With PBEsol, we obtain for H at the Σ5 CSL twist boundary on the (001) plane of fcc Ir (segregant areal density 1.35 nm^-2) (remark: the same calculation in r2SCAN missed its lab check) an E_seg at the most stable site (reference: most stable site in bulk Ir, negative = bound) of -0.63 eV.